{"compound": "Al2Ni4ScZr", "space_group": "P-6m2, #187", "method": "PBEsol", "bulk elastic modulus [GPa]": 146}
{"compound": "Pt4SSe9Ti", "space_group": "P3m1, #156", "method": "r2SCAN+rVV10", "bulk elastic modulus [GPa]": 43}